Simulation summary

RPBE on rescaled PBEsol geometries predicts that the nickel disilicide (331) surface (fluorite structure, unreconstructed, terrace ending in a whole Si-Ni-Si layer, vicinal to (111), third lowest-energy edge termination in PBEsol at midway chemical potentials, whose least coordinated atom is Si with 4 neighbours, with 1 more Si atom per period than the crystal and its terraces would have) (remark: not checked against measurements) has a surface energy (chemical potentials midway between the pure elements' limits) of 1.25 J/m2.

r²SCAN+rVV10 predicts that ZrO2 (polar orthorhombic Pca2₁) doped with Zn on 9.38% of the cation sublattice and charge-balanced by vacancies on 4.69% of O sites (stress-free, one quasi-random Zr29Zn3O61 cell, uniform polarization reversal with oxygen crossing the cation planes, through Pbcm) has a mean travel of the anions relative to the cations of 0.769 Å and an effective charge of an anion over its travel of -1.99 e.

transition-state theory on rev-vdW-DF2//r²SCAN+rVV10 predicts that MoO2Br2 adsorbed on a full inhibitor layer of butanethiol (bound by BuSH → C4H9S* + ½ H2; 5.6 per nm²), less one molecule per cell, on TiN (100), bare (1.78 nm² cell, gas at 10 Pa) (remark: not checked against measurements; it binds more strongly between the inhibitors; its electronic state is in doubt; rates may be too high at low temperature; the reference layer relaxed to a lower form; with estimated vibrations) has a log10 of the equilibrium fractional coverage by the intact molecule, ignoring reactions (400 °C) of -11.0.

optB88-vdW//rev-vdW-DF2 predicts that the reaction TiF4* + SiH3* → TiF3* + SiH3F* on Si-terminated C49-TiSi2(021) (axes a < c < b) (remark: the same calculation in rev-vdW-DF2 missed its lab check; only an estimate, as no saddle converged; further bonds break past the saddle) has an activation barrier from the separately adsorbed reactants of 0.53 eV.

harmonic transition-state theory on rev-vdW-DF2 predicts that the formation of HI* and Si* from SiI* and H* on the Ni-terminated (100) facet of delta-Ni2Si (axis convention b < a < c) (remark: this method missed its lab check on barriers; a bond is so stretched that an adsorbate may be little more than its pieces; a lower path, on which other bonds change too, may exist) has a log10 of the forward rate constant in s⁻¹ (200 °C, per site at unit coverages) of -0.5, a log10 of the forward rate constant in s⁻¹ (300 °C, per site at unit coverages) of 1.8 and a log10 of the forward rate constant in s⁻¹ (400 °C, per site at unit coverages) of 3.4.

optB88-vdW//r²SCAN+rVV10 gives the reaction HfCl4 → HfCl3* + Cl* at a full inhibitor layer of pentanenitrile (bound by BuCN → C5H8N* + ½ H2; 2.7 per nm²) on clean (110) surface of tungsten (1.48 nm² cell) (remark: not checked against measurements; the top may be a constrained point on the way into the layer) a transition-state energy (relative to the separated reactants) of -0.31 eV and a shift of the transition-state energy by the inhibitor (inhibited less uninhibited surface, each at its best site) of 2.13 eV.

RPBE predicts that Ru on Ir's site next to a vacancy of Ir in fcc Ir [Fm-3m] (in the lowest form on its migration path) (remark: a rival form or path lies close; the same calculation in PBEsol missed its lab check) has a lowest principal value of the elastic dipole (positive if it expands the crystal) of -13.0 eV, a middle principal value of the elastic dipole (positive if it expands the crystal) of -13.0 eV and a highest principal value of the elastic dipole (positive if it expands the crystal) of -12.8 eV.

harmonic transition-state theory on r²SCAN+rVV10//rev-vdW-DF2 predicts that decomposition of adsorbed Mo(CO)5 to adsorbed Mo(CO)4 and adsorbed CO on the Mo(110) surface (remark: the same calculation in rev-vdW-DF2 missed its lab check on barriers; the barrier may be too low, as DFT didn't follow the whole path) has a log10 of the forward rate constant in s⁻¹ (200 °C) of 10.3, a log10 of the forward rate constant in s⁻¹ (300 °C) of 10.7, a log10 of the forward rate constant in s⁻¹ (400 °C) of 11.0 and a log10 of the backward rate constant in s⁻¹ (300 °C, per site at unit coverages) of 5.2.

ωB97M-V//r²SCAN+rVV10 gives RuCp2 adsorbed on bare amorphous InGaZnO4 (coverage 0.86 per nm², intact) (remark: not checked against measurements; one small patch, and a learned potential made the glass; a bond of the surface opens) an adsorption energy (negative if bound) of -1.78 eV.

PBEsol ΔSCF on r²SCAN+rVV10 geometries predicts that a C atom (in C8H10O2Ru; bonded to O and Ru, and to 3 Ru of the surface; one of 2 alike) of the adsorbed product of the step Ru(dmbd)(CO)3 → Ru(dmbd)(CO)2* + CO* (dmbd = 2,3-dimethylbutadiene) on pristine ruthenium (0001) substrate (coverage 0.99 per nm²) (remark: not checked against measurements; the product may have lower forms) has a core-level C 1s binding-energy shift (relative to C bonded to O and Ru in gaseous Ru(dmbd)(CO)3, after adding the adsorbate-free surface's work function) of -2.44 eV.

ωB97M-V//ωB97X-D3(BJ) predicts that the gas-phase dissociative electron attachment e⁻ + C2HCl3 → CCl2⁻ + CHCl (parent molecule: trichloroethylene) (remark: not checked against measurements; a ground state's spin is unsure) has a thermochemical threshold energy at 0 K of 4.17 eV.

HISS predicts that a Ge_Zr center in baddeleyite (zirconium(IV) oxide) (net spin 1 μB at charge +1 and 0 μB at charge 0) (remark: the host also self-traps holes; such values missed their lab check) has a vertical photoionization energy (hole release from charge +1) of 2.50 eV.

PBEsol ΔSCF on r²SCAN+rVV10 geometries gives a Zr atom (bonded to 4 Cl and H) of intact adsorbed ZrCl4 on Si(100)-(2×1), with one H on each dimer atom (coverage 0.85 per nm²) (remark: not checked against measurements; less sure, as electrons probably drifted into a level that the hole pulls down; less sure for a transition metal in a compound) a core-level Zr 3d5/2 binding-energy shift (relative to Zr bonded to 4 Cl in gaseous ZrCl4) of -1.93 eV.

HSE06 hybrid DFT gives a Zn_Ge center in rutile germanium(IV) oxide [P4_2/mnm] (with the pure elements as reservoirs) (remark: not checked against measurements) a formation energy with Fermi level in mid gap of 3.45 eV, a most stable charge with Fermi level in mid gap of -2 e, a formation energy with Fermi level at valence band top (charge -1) of 6.23 eV and a formation energy with Fermi level at valence band top (charge -2) of 7.25 eV.

r2SCAN meta-GGA gives the asymmetric 61.9° grain boundary (1 -5 5)/(-7 -1 1) (Σ17) in fcc Au an excess volume per area of 0.22 Å and a shortest Au-Au distance of 2.76 Å.

r²SCAN-D4/SMD//B3LYP-D4 predicts that the aqueous reaction in which water, with the help of ethane-1,2-diamine, splits the Si–C bond of SiF3–CH3 (a cluster model of a low-dielectric-constant organosilicate) (3 further explicit waters, etchant at 1 mol/L, associative path) (remark: this method missed its lab check) has a Gibbs energy barrier at 25 °C (largest rise from the reactants or any minimum reached first) of 124.7 kJ/mol and a log10 of the Eyring rate per bond in s⁻¹ (25 °C, 1 mol/L of etchant) of -9.1.

CCSD(T)//ωB97X-D3(BJ) predicts that the appearance of Cl⁺ from gaseous GaOCl under electron impact (co-products: GaO + 2 e⁻) (remark: not checked against measurements) has a thermochemical threshold energy at 0 K of 16.63 eV.

transition-state theory on ωB97M(2)//PBE0-D3(BJ) predicts that the gas-phase reaction BiH2(NEtMe) → BiH3 + MeN=CHMe (remark: not checked against measurements) has a log10 of the high-pressure rate constant in s⁻¹ (200 °C) of -14.8, a log10 of the high-pressure rate constant in s⁻¹ (300 °C) of -9.9 and a log10 of the high-pressure rate constant in s⁻¹ (400 °C) of -6.4.

HSE06 hybrid DFT predicts that an I_S center in 2H-tungsten(IV) sulfide (remark: a charge may not be stable; this method missed its lab check) has a lowest stable charge of -1 e.

CCSD(T)//ωB97X-D3(BJ) predicts that the gas-phase ion-pair formation e⁻ + Ru(CNMe) → Ru⁺ + CNMe⁻ (as loosely held pieces) + e⁻ (CNMe: methyl isocyanide) (remark: not checked against measurements; some of this molecule's thresholds have a large triples correction; an atom's spin-orbit lowering may be too small) has a thermochemical threshold energy at 0 K of 9.14 eV.

LAK + Boltzmann transport with a constant mean free path gives ζ′-SnAu5 (r2SCAN structure) (remark: the same calculation in r2SCAN missed its lab check; the mean Hall coefficient's sign depends on the scattering that is assumed) an apparent carrier density from the size of the mean Hall coefficient at 295 K of 88.0 ×10²² cm⁻³ and a Hall mobility at 295 K per nm of mean free path of 0.0594 cm²/(V s).

DD-PBE0 predicts that a self-trapped hole center in the peroxide configuration (q = +2) in amorphous In-Ga-Zn oxide (2:1:1 cation ratio) (on atoms within a few Å of an O site at the top of the valence band, originally bonded to Ga at 1.84 Å, Zn at 1.87 Å, Zn at 1.89 Å) (remark: a learned potential made the glass; not checked against measurements, and a related check on crystals missed; one site in one model) has a transition level below conduction band (+2/0) of 1.65 eV and a transition level above valence band (+2/0) of 1.32 eV.

r²SCAN+rVV10 gives the reaction In-O + HF → In-F + H-O of one molecule with one In-O bond in In2O3 (amorphous) (at one 2.08 Å bond picked for a low transition state, with the attacked In bonded to 5 O, and the leaving O to 3 In at angles of 118° and 119° to the bond) (remark: a learned potential made the glass; other bonds change too; the molecule falls apart with no barrier; the attacked bond doesn't fully break; the energy may include a settling of the glass) a zero-point correction to the reaction energy (from the free gas and the empty glass) of 0.11 eV.

r²SCAN with a full core hole predicts that an O atom (neighbours Zn at 1.97 Å (which has 4 O), Zn at 1.99 Å (5 O), Zn at 2.00 Å (4 O), Ga at 2.04 Å (5 O)) in amorphous In-Ga-Zn oxide (In:Ga:Zn = 3:1:2) (defect-free, quenched sample 2, 1 eV broadening, energy scale calibrated to ZnO's measured peak) (remark: not checked against measurements; a learned potential made the glass) has a peak cross-section of the O K-edge absorption (1st of 3 peaks) of 1.05 Mb, a peak cross-section of the O K-edge absorption (2nd of 3 peaks) of 0.97 Mb and a peak cross-section of the O K-edge absorption (3rd of 3 peaks) of 0.41 Mb.